Si3CSn2 (space group Cm), (010) surface, 3.8 Å film; optB88-vdW; calculated VBM–CBM gap: 0.80 eV
Hf₄AlP(100) (space group I422), 6.5 Å film; HISS; calculated VBM–CBM gap: 0.00 eV
TaWO₄(100) (space group Pmn2₁), 6.9 Å film; DFT-HSE06; calculated VBM–CBM gap: 0.00 eV
ordered Ga₀.₅Al₀.₅P₀.₂₅Sb₀.₅As₀.₂₅ (space group Pmm2); GAM; calculated VBM–CBM gap: 0.29 eV
TaRu₂In(110) (space group P4/mmm), 6.7 Å film; DFT-HSE06; calculated VBM–CBM gap: 0.00 eV
LiCrGe₂O₆ (space group C2/c); DFT-HSE06; calculated VBM–CBM gap: 4.58 eV
TaW₂SnS₈ (space group Cm), ultrathin sheet, 2 layers; rVV10; calculated VBM–CBM gap: 0.00 eV
NaMg₂AlS₄(100) (space group I-42m), 9.0 Å film; DFT-PBEsol; calculated VBM–CBM gap: 2.16 eV